Simulation summary

r2SCAN predicts that an O atom (bonded to 3 In and 1 Zn; 3.82 Å from the defect) at interstitial H (charge -1; as a hydroxyl; nearest metals In at 2.5 Å, Zn at 2.6 Å, In at 2.6 Å, Ga at 2.8 Å and Zn at 2.8 Å) in amorphous InGaZnO4 quenched at 3 K/ps (remark: such values missed their lab check; a learned potential made the glass; it may ionize in a larger cell; metals trap two of the electrons, and in HSE06 such forms are almost never as stable as charge +1) has a nuclear quadrupole coupling constant C_Q of ¹⁷O of 2.15 MHz and a η_Q of 0.71.